Formula  Symmetry  Functional  Enthalpy of formation [eV/atom]
O₆RaSb₂  P3̄1m  HSE  -1.94
CdClO₂Sb  C2/m  r²SCAN  -1.29
Nb2Mn3Pd  P63/mmc  GGA-PBEsol  -0.19
AgF₆LiRb  P3̄1c  PET-MAD-S 1.6 (machine-learned potential)  -1.97